Computed values

r2SCAN gives interstitial O in amorphous In-Ga oxide (In:Ga = 1:2) (at a site where it rests at charge 0 as a peroxide ion, with O bonded to Ga at 1.95 Å, In at 2.18 Å, and O bonded to In at 2.14 Å, In at 2.15 Å) (remark: a learned potential made the glass; not checked against measurements, and a related check on crystals missed; a single hole may be bound too weakly; one site in one model; includes a lasting rearrangement of the glass) a charge-state transition level (0/-) under the CBM of 0.40 eV, a charge-state transition level (-/2-) under the CBM of 1.32 eV, a charge-state transition level (0/-) referenced to the VBM of 1.59 eV and a charge-state transition level (-/2-) referenced to the VBM of 0.67 eV.

RPBE//rev-vdW-DF2 predicts that CH2CC adsorbed on Ru(0001) with an O precoverage of 3.9 nm⁻² (simulation cell of 1.02 nm² in the surface plane) (remark: the same calculation in rev-vdW-DF2 missed its lab check on clean surfaces) has an energy of formation from CH4(g) and H2(g) of 4.59 eV and a change in E_ads with respect to the pristine surface (positive = less strongly bound) of 0.54 eV.

HSE06 gives V_{Ga} in beta-gallium oxide in C2/m (Ga site, CN = 4 (O), d_avg = 1.84 Å, M = 2 μB (q = -1), 1 μB (q = -2), metastable at q = -1) (remark: one charge is never the lowest (negative U); the host also self-traps holes; such energies were too low in their lab check) an Eem for hole capture at q = -2 (vertical, if radiative) of 0.47 eV and a vertical photoionization energy for hole emission from charge state -1 of 2.90 eV.

rev-vdW-DF2//r2SCAN+rVV10 predicts that the etch step (*Si)2(*SiH)SiF + HF(g) + H2O(g) → (*Si)2SiF2 + *SiH2 + H2O(g) (HF breaking the Si-Si dimer bond, with H2O as the proton's relay; doped with P; P in place of a subsurface Si, two bonds from the site) on silicon (100) surface in the 2×1 reconstruction with one hydrogen atom at each end of every dimer (periodic slab with a lateral area of 1.18 nm²) (remark: not checked against measurements; a state is metallic, and so sensitive to the k-mesh) has a ΔE_ads of the co-adsorbed reactant pair (negative if favorable) of -0.78 eV.

RPBE//rev-vdW-DF2 gives the reaction Rh(acac)(CO)2* → Rh(CH3C(O)CHC(CH2)O)(CO)2* + H* on Rh(111) precovered with 10.2 O per nm² (1.57 nm² cell, acac: acetylacetonate) (remark: the reactant is unbound in this method, so this means little) a reaction barrier measured from the adsorbed reactant of 1.68 eV.

ωB97X-D3(BJ) predicts that gaseous AlH2(iBu)⁻ (doublet, anion of: dihydrido(isobutyl)aluminium) has an Al(center)–H(ligand) distance of 1.645 Å, an Al(center)–C(ligand) distance of 2.030 Å, a minimum bond angle θ(C–Al–H) of 109 deg, a widest angle at aluminum between Al–C and Al–H bonds of 110 deg and a hydrogen–aluminum–hydrogen angle of 111 deg.

optB88-vdW//rev-vdW-DF2 predicts that chlorine transfer from adsorbed Al(CH3CH(CH2)CH3)Cl to the Al-terminated Al3Ti(110) surface leaving adsorbed Al(CH3CH(CH2)CH3) (remark: the same calculation in rev-vdW-DF2 missed its lab check; the top lies below the separated reactants or products) has a reaction barrier measured from the adsorbed reactant of 0.21 eV.

HSE06-D3(BJ)//r2SCAN+rVV10 predicts that the ligand transfer F* + HCl → Cl* + HF, which hands Cl to a top Si atom (originally bonded to 3 O and 1 F) on α-cristobalite SiO2(101) with 4.9 × 10¹⁴ F atoms per cm² (lateral cell area of 1.63 nm²) (remark: r2SCAN+rVV10 missed its lab check on barriers) has an activation energy from the adsorbed state of 1.83 eV, a transition-state energy relative to the separated reactants of 1.62 eV, an ETS − E_products(ads) of 1.38 eV and an overall barrier height with desorption, max(Ej − Ei) for state j after state i of 1.83 eV.

r2SCAN predicts that D011 Al3Ni (r2SCAN-relaxed structure, c < a < b) has a ballistic conductance per unit area across the (001) plane of 0.481 ×10¹⁵ S/m², a ballistic conductance per unit area across the (100) plane of 0.431 ×10¹⁵ S/m², a ballistic conductance per unit area across the (010) plane of 0.543 ×10¹⁵ S/m², a ballistic conductance per unit area across the (110) plane of 0.497 ×10¹⁵ S/m², a ballistic conductance per unit area across the (101) plane of 0.463 ×10¹⁵ S/m² and a ballistic conductance per unit area across the (011) plane of 0.495 ×10¹⁵ S/m².

r2SCAN on r2SCAN+rVV10 geometries gives a surface O atom (bonded to 3 Mo, and to Ti of the adsorbate; 0.2 Å above the adsorbate-free surface's top heavy atom; one of 2 alike) beside the adsorbed product of the step TiCl4 → TiCl3* + Cl* on Mo(110)-(2×1) with 0.5 ML of O in threefold hollow sites (surface coverage 0.89 nm⁻²) (remark: the product may have lower forms) a ground-state partial charge on O from Bader analysis of -1.16 e, a Bader atomic charge q(O) in the core-hole final state, hole charge counted of -0.79 e and a highest minus lowest initial-state O 1s core-level shift (CLS) among like atoms of 0.07 eV.

r2SCAN + T-matrix and Boltzmann transport gives B_{Sb} in aluminum antimonide (defects of charge -2 at 1×10²⁰ cm⁻³, 300 K, single-mode relaxation time approximation, no scattering by free electrons or holes) (remark: this method missed its lab check on dopants that give free carriers; the defect's scattering is probably a little low) a frequency below which phonons contribute 50% of κL of 1.1 THz and a phonon MFP at 50% thermal conductivity accumulation of 560 nm.

r2SCAN predicts that an O atom (bonded to 4 In; 3.04 Å from the defect) (the higher in coupling of 2 such) at an O vacancy holding two H (charge +2; as one H on metal and a hydroxyl; the missing O was bonded to 4 In; nearest metals In at 2.1 Å, In at 2.2 Å, In at 2.7 Å, In at 3.1 Å and In at 3.5 Å) in amorphous oxide of In and Zn in the atomic ratio 2:1 (remark: such values missed their lab check; a learned potential made the glass) has a ¹⁷O quadrupole coupling constant (C_Q) of -2.28 MHz and an asymmetry parameter of the nuclear quadrupole interaction of 0.62.

HSE06 gives Mg on Al's site next to interstitial H in α-Al2O3 in R-3c (in its lowest form at each charge) (remark: the supercell may bias an open shell's anisotropy; not checked against measurements) a thermodynamic transition level ε(+2/0) relative to the valence band maximum at a hydrostatic volumetric strain of -1.5% of 0.374 eV, a thermodynamic transition level ε(+2/0) relative to the valence band maximum at a hydrostatic volumetric strain of +1.5% of 0.464 eV, an ε(+2/0) − E_VBM at -2% biaxial (001) strain of 0.269 eV, an ε(+2/0) − E_VBM at +2% biaxial (001) strain of 0.364 eV, a thermodynamic transition level (+2/0) relative to the valence band maximum, uniaxial stress along [100] giving -1% strain, energetically preferred orientation of 0.385 eV and a thermodynamic transition level (+2/0) relative to the valence band maximum, uniaxial stress along [100] giving +1% strain, energetically preferred orientation of 0.397 eV.

PBEsol on r2SCAN geometries gives Sn on Ga's site at the antiphase boundary on (110) in GaAs in F-43m (after sliding sideways from the ideal structure, charge +1) (remark: not checked against measurements) a segregation energy at the site closest to the fault plane (negative = bound) of -0.232 eV.

ωB97X-D3(BJ) predicts that the gas-phase reaction Al(CH3CH(CH3)O)(CH3)2 + Si(NH2)4 → Al(NHSi(NH2)3)(CH3CH(CH3)O)(CH3) + CH4 (second reactant: a molecular model of an amino group; surface modeled: silicon nitride) (remark: the new group bends back onto the metal, which a surface may not allow) has a distance between the newly bonded Al and N atoms in the first product of 1.85 Å, a first-product Mayer bond order for the newly created Al–N bond of 0.87 and an Al Hirshfeld charge (first product) of 0.51 e.

ωB97M-V/SMD//B3LYP-D4 gives the fifth transition state in the aqueous cleavage of the Si-N bond of Si(NH2)2F-NHSiH3 (a cluster model of silicon nitride) by F⁻ (2 further explicit waters, etchant at 1 mol/L, associative path; at this point: Si-N breaks and H transfer) a WBI of the Si–N bond to the leaving group of 0.32, a central Si atomic charge (IAO) of 1.81 e and an IAO partial charge of the leaving nitrogen atom of -0.95 e.

LDA on r2SCAN+rVV10 geometries predicts that Gd in place of Hf paired with a vacancy of O at the 180° domain wall on (010) in polar orthorhombic (Pca21) Hf0.5Zr0.5O2 (with the tetragonal pattern kept and the polar layers in register, cations ordered in planes that alternate along c, charge +1, defect at (0, 0, 0) and (0.25, -0.25, 0.25) of the non-polar parent's cell, 3-fold O site, one defect per 53 Å² of wall, wall moving with oxygen staying in its cation tetrahedron) (remark: not checked against measurements; the wall slides freely from some places; a well on the path isn't counted; uncorrected for its images' field, which can attract the wall) has an Ea for domain-wall motion past the defect (overall, easy direction) of 0.703 eV and a ΔE_barrier for the DW to pass the defect, overall, harder direction of 0.895 eV.

RPBE//r2SCAN+rVV10 gives a neutral Bi atom on P's site in bare InP (001) slab with a mixed-dimer 2×4 reconstruction (2.77 nm² slab cell) (remark: r2SCAN+rVV10 missed its lab check) a segregation energy from the seventh atomic layer to the top atomic layer (negative if favourable) of -1.33 eV, a segregation energy from the seventh atomic layer to the third atomic layer (negative if favourable) of -0.57 eV and a segregation energy from the seventh atomic layer to the fifth atomic layer (negative if favourable) of -0.14 eV.

r2SCAN+rVV10 gives Mg/Zr co-substituted wurtzite GaN with cation-site fractions of 25% Mg and 25% Zr (cell and ions relaxed to zero stress, one Ga24Mg12Zr12N48 SQS cell, single ferroelectric domain) (remark: not checked against measurements) a piezoelectric modulus e33 of 2.71 C/m2, a piezoelectric modulus e31 of -0.55 C/m2, a piezoelectric modulus e15 of -0.27 C/m2 and an e31,eff of a substrate-clamped thin film of -2.37 C/m2.

PBE0-D3(BJ) on r2SCAN+rVV10 geometries predicts that the reaction Si-Si + H2O → Si-OH + H-Si of one molecule with one Si-Si bond in Si-rich a-SiN:H with 13 at.% H (Si52N56H16 model) (representative site, bond length 2.5 Å, first shell of attacked Si: 3 N + 1 Si, first shell of leaving Si: 3 N + 1 Si at 81°, 109°, 133° to the bond) (remark: the glass is a bond-switching model) has a calculated E_LUMO − E_HOMO at Γ for the starting cell without the molecule of 4.08 eV and a calculated zone-center band gap of the supercell with the intact molecule next to the reaction site of 4.09 eV.

r2SCAN gives the Al vacancy on Al-terminated L12 Al3Zr(110) (most stable termination, unreconstructed) (remark: not checked against measurements) a Vineyard pre-exponential factor of the jump rate along [001] of 12 THz and an unstable-mode frequency at the saddle point, [001] hop (magnitude) of 2.3 THz.

r2SCAN predicts that Ti on In's site next to a vacancy of In in bixbyite In2O3 in Ia-3 (in its lowest form at each charge) (remark: not checked against measurements) has a lowest eigenvalue of the elastic dipole tensor in charge state -2, with the Fermi level at the VBM (positive for lattice expansion) of -6.2 eV, an intermediate principal value of the elastic dipole tensor (positive = expansive) for charge state -2, Fermi level at the VBM of -2.4 eV and a largest elastic dipole eigenvalue at charge -2, Fermi energy at the valence-band maximum (positive if the lattice expands) of 1.4 eV.

RPBE gives RuAl in Pm-3m (in shear on (112) along [-1-11], other stresses relaxed) a true shear stress at a shear strain of 21% of 14.5 GPa.

r2SCAN gives a Ga dangling bond back-bonded to three N atoms near the SiO2/GaN(1-100) interface (GaN side of interface 1, d = 0.6 Å) (remark: one site in one model; the same calculation in HSE06 failed its lab check on Si and SiC) a Hubbard U of the defect level, U_eff, with q = 0 as the middle charge state of 0.95 eV.

ωB97M-V//PBE0-D3(BJ) gives the gas-phase reaction MoCp2H2 → MoCp2 + H2 (remark: not checked against measurements) a 298 K reaction enthalpy of 105.0 kJ mol⁻¹, a reaction Gibbs energy, ΔrG, at T = 298 K and p = 1 bar of 59 kJ mol⁻¹, a reaction Gibbs energy, ΔrG, at T = 500 K and p = 1 bar of 28 kJ mol⁻¹ and a reaction Gibbs energy, ΔrG, at T = 700 K and p = 1 bar of -2 kJ mol⁻¹.

r2SCAN predicts that a Zn atom (bonded to 4 O; to 5 O without the defect; 2.65 Å from the defect) at interstitial H (charge -1; as a hydroxyl; nearest metals Zn at 2.4 Å, Zn at 2.5 Å, Zn at 2.5 Å, Zn at 2.6 Å and Zn at 2.7 Å) in amorphous oxide of In and Zn in the atomic ratio 1:5 (remark: not checked against measurements; a learned potential made the glass; metals trap two of the electrons, and in HSE06 such forms are almost never as stable as charge +1; includes a lasting rearrangement of the glass; without the cell's charged background, about 0.2 eV higher per unit of positive charge; with the core hole its sign may differ) has an initial-state chemical shift of the Zn 1s binding energy from its mean in the defect-free film of -0.55 eV and a defect-induced initial-state shift in the Zn 1s binding energy of the same atom of -0.03 eV.

r2SCAN gives sigma-5 (210)[001] symmetric tilt grain boundary in fcc Cu with Te impurity (replacing the least crowded copper atom, one solute atom for every 0.86 nm²) (remark: this method missed its lab check) an E_seg vs. substitutional solute in bulk Cu (E_seg < 0: segregation favored) of -1.08 eV.

HSE06 predicts that an N vacancy with added 2 F near the interface of Al2O3 on GaN(0001) (at a depth of 1.5 Å in GaN, measured from interface 1 between its Ga face (0001) and Al2O3) (remark: one site in one model; the defect moves or rebonds away from this site; includes a wider rearrangement of the stack; not checked against measurements) has a passivation energy referenced to molecular F2 (negative = exothermic, EF at mid-gap of GaN) of -6.70 eV and a passivation reaction energy (negative if exothermic) from 2 HF, releasing H2 (Fermi level at mid-gap of GaN) of -0.89 eV.

r2SCAN ΔSCF on HSE06 geometries gives an N atom (bonded to 3 Si at 1.74 to 1.76 Å; 5.9 Å from the defect's centre; 0.8 Å into the amorphous Si3N4 from the interface) at a Si vacancy with added 2 H (charge -1; spin moment 1 μB; 4.3 Å into the Si from the interface) in a stack of Si3N4 film on the Si(001) substrate (remark: atoms' shifts narrowly missed their lab check; one small model of the interface; the mean of any spin-split line) a N 1s core-level shift with respect to the mean binding energy in the interior of a-Si3N4 without the defect of -0.51 eV.

scalar-relativistic r2SCAN predicts that an isolated pair of neutral C and La atoms (lowest electronic state found, relative to the separate atoms) (remark: not checked against measurements) has an energy relative to the separated atoms at R = 0.45 Å of 931.5 eV, an energy relative to the separated atoms at R = 0.5 Å of 687.5 eV, an energy relative to the separated atoms at R = 0.6 Å of 390.9 eV and an energy relative to the separated atoms at R = 0.7 Å of 235.8 eV.

PBE0-D3(BJ)/SMD//B3LYP-D4 gives Si–O bond cleavage in Si(OH)3-OSiH3 (a cluster model of SiO2) by H2F3⁻ in aqueous solution (microsolvated by 3 extra waters, 1 mol/L etchant, associative route) (remark: this method missed its lab check; in ωB97M-V/SMD it lies below a neighboring minimum, so is no barrier from that side) a Gibbs free energy change at 25 °C on going from the separated reactants to transition state 4 (breaking of the Si-O bond) of 43.0 kJ mol⁻¹.

optB88-vdW//r2SCAN+rVV10 gives the reaction [C6H13S]* + HfCl4 → Cl* + [C6H13S]HfCl3 at a full inhibitor layer of hexanethiol (bound by HexSH + OH* → C6H13S* + H2O; 4.2 per nm²), less one molecule per cell, on amorphous HfO2 with 6.7 OH per 100 Å² of surface (lateral cell area: 1.19 nm²) (remark: not checked against measurements; one patch of a glass that a learned potential made; the separated products may be too high) a reaction energy from the separated reactants to the separated products of 0.44 eV.